According to optB88-vdW, the (112̄0) LiAgC₂ surface in No. 187 (9.4 Å film) has an ionization potential (IP) of 6.15 eV.
According to LDA, the (1 1 0) Mg₂CdN₂ surface in No. 139 (6.6 Å film) (remark: doubtful: it includes the strain energy of another functional's geometry) has a surface formation energy of 0.90 J m-2.
According to optB88-vdW, Y₂IrRh in No. 225 has a density of states within about 0.4 eV of the Fermi energy of 0.420 states/eV per atom.
According to LDA, the (112̄0) Al₅P₃AsSb surface in No. 160 (8.0 Å film) has an ionization potential (IP) of 5.39 eV.
At the r²SCAN level, the (1 1 0) PdAg₄Sn surface in No. 12 (7.6 Å film) shows a density of states within about 0.2 eV of the Fermi energy of 0.333 states/eV per atom.
At the r2SCANh level, Ag₉BS₆ in No. 1 shows a calculated largest gap near E_F of 1.235 eV and a calculated HOMO-LUMO gap of 1.235 eV.
At the r²SCAN level, NbW₂B₆ in No. 166 shows a V/N of 8.9 Å^3/atom.
According to r²SCAN, the point defect Ni_{Al} (q = 0) (12-fold site) in TiNiAl₂ in No. 156 (36-atom cell) has an average outward displacement of the defect's nearest neighbors of -0.063 Å and a maximum host-atom displacement Δr_max of 0.098 Å.
At the N12-SX level, the (0 1 0) Ga₃Al₂P₂Sb₃ surface in No. 8 (4.1 Å film) shows a calculated E_gap of 2.16 eV.
According to PBEsol+U, the point defect Pt_{Mn} in H₂MnPCO₆ in No. 12 (1 in 4) has a total spin moment m_s of the cell of 17 μ_B and a largest local magnetic moment (spin contribution) of 4.706 μ_B.
According to PBEsol, Pt₆Ag₂Zn in No. 69 has a formation energy from the elements of -0.09 eV/atom.
At the HSEsol level, a (010) film of TlF (about 9 Å thick, with In for the outermost Tl) shows a calculated minimum direct band gap of 3.069 eV.
At the r²SCAN level, the point defect Te_{Sb} in Fr₃K₂AgSb₂ in No. 166 (1 in 8) (remark: doubtful) shows an energy of substitution of -0.23 eV.
According to MS-B86bl, the (0 0 1) AuAg₄ surface in No. 139 (10.3 Å film) (remark: doubtful: it includes the strain energy of another functional's geometry) has a surface formation energy of 0.89 J m-2.
According to r2SCAN+D3(BJ)-ATM+SOC, the point defect B_{C} in Nb₃Mo₃CN₅ in No. 156 (1 in 4) (remark: doubtful: it includes the strain energy of another functional's geometry) has an energy of substitution of 0.08 eV.
At the HSE06 level, the (110) surface of YbIr in Pm-3m (9.3 Å film) shows a work function Φ of 3.31 eV.
At the PBEsol level, PtAu₁₅ in No. 187 shows a formation energy from the elements of 0.01 eV/atom.
According to PBEsol, Y₂ZrC₃ in No. 12 has a density of states within about 0.4 eV of the Fermi energy of 0.629 states/eV per atom.
At the BLYP level, the (110) surface of Mn2PtPd in Pmmm (8.9 Å film) (remark: not the ground state) shows a net magnetization of 2.19 Bohr magnetons per atom.
At the HSE06 level, La₂AgSi₃ in No. 187 shows a density of states within about 0.2 eV of the Fermi energy of 0.449 states/eV per atom.
According to HSEsol, Nb3Si2 in P4/mbm has a density of states within about 0.4 eV of the Fermi energy of 0.440 states/eV per atom.
At the HSE06 level, a neutral N interstitial in Ti3InN in Cmmm (30-atom cell) shows a density of states within about 0.4 eV of the Fermi energy of 0.482 states/eV per atom.
At the r²SCAN level, Au substituting for Nb in Nb2AlC MAX phase in P63/mmc (1 in 16) shows an energy of substitution of 3.06 eV.
According to PBEsol, the point defect Ag_{Ti} in n = 2 Ruddlesden–Popper Sr₃Ti₂O₇ (10% Ag) has a largest local magnetic moment (spin contribution) of 0.353 μ_B.
At the PBEsol level, the (1 1 0) CsMoO₃ surface in No. 11 (8.0 Å film) shows a largest local magnetic moment (spin contribution) of 0.900 μ_B.
At the PBEsol level, La₂AuSb₄ in No. 115 shows a formation energy from the elements of -0.85 eV/atom.
At the r²SCAN level, LiAgCuTaTe4 in P222 shows a calculated E_gap of 1.21 eV.
At the PET-OMAD-S (machine-learned potential) level, Nb₂Mo₃ in No. 123 shows an elastic stiffness coefficient c44 of 50.64 GPa, a Poisson's ratio (Hill) of 0.357, a longitudinal acoustic velocity (polycrystalline average) of 5.564 km s⁻¹, an aggregate shear-wave velocity V_S of 2.624 km s⁻¹ and an elastic-constant Debye temperature T_D of 348.2 K. When Nb0.4Mo0.6 (alloy, bcc, Im-3m) is measured, the Debye temperature is 429 K (calorimetric).
According to PBEsol, CaBiS₂Cl in No. 12 has a hole eff. mass (directional harmonic avg.) of 1.921 m0, a Voigt–Reuss–Hill shear modulus of 17.91 GPa, a Young's modulus E in the Hill approximation of 45.58 GPa, a Poisson's ratio (Hill) of 0.272 and a longitudinal acoustic velocity (polycrystalline average) of 3.565 km s⁻¹.
According to DD-r2SCANH, the point defect Hg_{Zn} (4-fold site) in CrZnSF₅ in No. 1 (1 in 4) has a calculated largest gap near E_F of 3.829 eV, a calculated HOMO-LUMO gap of 3.829 eV, a total spin moment m_s of the cell of 12 μ_B and a largest local magnetic moment (spin contribution) of 2.599 μ_B.
At the rVV10 level, the point defect Mo_{W} (site 1 of 3) in NbW₃Se₆Te₂ in No. 6 (1 in 6) shows a density of states within about 0.4 eV of the Fermi energy of 0.341 states/eV per atom.
According to HSE06, the point defect Au_{Sb} (q = 0) (site 3 of 3) in Au₅Sb₃ in No. 25 (32-atom cell, Au-rich) (remark: doubtful: it includes the strain energy of another functional's geometry) has a defect formation enthalpy ΔH_f of 0.38 eV.